formula & space group & case & functional & remark & result \\
\hline
SiH$_2$Cl$_2$ adsorbed on the clean RuO$_2$(110) surface & - & coverage 0.85 per nm², reacted: split into SiHCl (on O and Ru), H (on O) and Cl (on Ru), 1 Si-H and 1 Si-Cl bonds opened & r2SCAN+rVV10 & this method missed its lab check; the slab's magnetism is unchecked; the slab's magnetism is probably much exaggerated; other products may be lower & reaction energy for chemisorption from the gas, with reaction at the surface (negative = exothermic) -4.01 eV \\
wurtzite AlN & P63mc & Zn on Al's site next to a vacancy of Al, charge -1, spin 3/2, about Cs symmetry, nucleus: Zn with 4 N at 1.97 to 2.03 Å, part of the defect, 1.97 Å from the atom with the most spin & DD-PBE0 on HSE06 geometries & - & ⁶⁷Zn quadrupolar coupling constant C$_Q$ -5.19 MHz; Voronoi spin population of the atom 0.012 electrons \\
hydroxylated α-cristobalite SiO$_2$(101) (single silanols, 4.9 OH/nm²) & - & band of the rock of CH3 bonded to O (2 modes per cell) at the reacting site after the step O-H* + Hf(MeCp)2Me(OMe) → O-Hf(MeCp)Me(OMe)* + MeCpH, 1.6 nm² cell & r2SCAN+rVV10 & not checked against measurements; the product may have lower forms & IR intensity per cell from the dynamic dipole normal to the surface 3.5 km/mol \\
H$_2$O$_2$* → 2 OH* on PF$_3$-precovered Ir(111) (2.9 PF$_3$/nm²) & - & 1.03 nm² cell & harmonic transition-state theory on r2SCAN+rVV10//rev-vdW-DF2 & the same calculation in rev-vdW-DF2 missed its lab check on clean surfaces' barriers & log₁₀ of the forward rate constant k$_f$ (s⁻¹) at 200 °C 11.8; log₁₀ of the forward rate constant k$_f$ (s⁻¹) at 300 °C 12.0; log₁₀ of the forward rate constant k$_f$ (s⁻¹) at 400 °C 12.2; common logarithm of the rate constant of the back reaction in s⁻¹ per site, at 300 °C and unit coverages -9.7 \\
Cu & Fm$\bar{3}$m, cubic & (111) cleavage through a layer of substitutional S on Cu sites, 18.09 S per nm² or 1 per primitive cell of the plane, neutral cell, cut between atomic planes 2.06 Å apart, with S in the crystal before cleaving & DFT (r2SCAN) & estimated from the stress that remains & dilation normal to the plane of the sheet 0.57 Å \\
Ge(100)-p(2×2) (clean, buckled dimers) & - & C atom (in CH3Al; bonded to 3 H and Al) of the adsorbed product of the step AlMe2* → AlMe* + Me* (earlier: AlMe3 monomer dissociates at its bond to Me), coverage 0.78 per nm² & r2SCAN ΔSCF on r2SCAN+rVV10 geometries & its lab check passed, but had no case like this; the product may have lower forms & E$_B$(C 1s) (adsorbate-free surface E$_{vac}$ = 0, calibrated to one experimental line) 288.23 eV \\
CdTe & - & palladium-on-cadmium substitution (PdCd), net spin 3 μB at charge +1 and 2 μB at charge 0 & DD-r2SCAN & - & ε(1+/0) − E$_v$ 0.27 eV; E$_c$ − ε(1+/0) 1.52 eV \\
interfacial N dangling bond backed by two Si and one Ga, with F added, in Si$_3$N$_4$ on the polar faces of GaN & - & 1.3 Å into the amorphous Si3N4 from interface 1, the Ga face, (0001), of GaN against Si3N4 & TASK & one site in one model; shallow levels aren't counted; a lower structure may be missing; the passivant doesn't stay bonded at the defect; the defect moves or rebonds away from this site & stable charge state q at E$_F$ = E$_V$ (GaN) -1 e; thermodynamically stable charge state at E$_F$ = E$_{CBM}$ in GaN -2 e \\
Ta & Im$\bar{3}$m, cubic & random substitution of tantalum by magnesium, 12.0 per 100 lattice sites & DFT-PBEsol & - & typical Mg–Mg nearest-neighbor distance 3.08 Å; typical nearest-neighbor distance from Mg to Ta 2.88 Å; typical Ta–Ta nearest-neighbor distance 2.78 Å \\
CH$_3$C(CH$_2$)NCH$_2$(ads) → CH$_3$C(CH$_2$)NCH(ads) + H(ads) on NiSi(010) (Ni/Si termination, b < a < c) & - & - & r2SCAN+rVV10//rev-vdW-DF2 & not checked against measurements & energy of reaction with all species adsorbed separately 0.51 eV \\
interstitial H in amorphous In-Mg-Zn oxide (In:Mg:Zn = 3:1:2) & - & charge -1, with H bonded to Zn at 1.80 Å, In at 2.02 Å, Mg at 2.28 Å, and 2.53 Å from the nearest O & DFT (r2SCAN) & a learned potential made the glass; this method's wavenumbers just missed their lab check & highest-frequency H vibrational mode (harmonic) 1151 1/cm; q$_{Bader}$(H) -0.53 e \\
indium zinc oxide (amorphous, 1 In per 3 Zn) & - & O atom (of a hydroxyl; neighbours Zn at 1.97 Å (which has 4 O), Zn at 2.07 Å (4 O), In at 2.27 Å (5 O); H at 0.969 Å; 0.97 Å from the defect) at interstitial H (charge +1; as a hydroxyl; nearest metals Zn at 2.4 Å, Zn at 2.5 Å, Zn at 2.7 Å, In at 2.8 Å and Zn at 3.0 Å), 1 eV broadening, energy scale calibrated to ZnO's measured peak & r2SCAN with a full core hole & such values missed their lab check; a learned potential made the glass & O K-edge XANES onset energy at σ = 0.25 Mb 533.43 eV; O K-edge XAS centroid (528–548 eV) 539.32 eV; X-ray absorption peak energy E$_p$ (O K edge, 1st of 3 peaks) 535.8 eV; energy of the 2nd of 3 maxima in the oxygen K-edge X-ray absorption spectrum 538.5 eV; O K-edge XAS peak energy E$_{peak}$ (3rd of 3) 545.0 eV \\